InGaZnO4 (amorphous, quench rate = 3 K/ps), Zn atom (bonded to 4 O at 1.89 to 2.06 Å) (the lower in coupling of 2 such), defect-free, quenched sample 4 | HSE06 on r²SCAN geometries (remark: such values missed their lab check; a learned potential made the glass) | ⁶⁷Zn C_Q: -22.5 MHz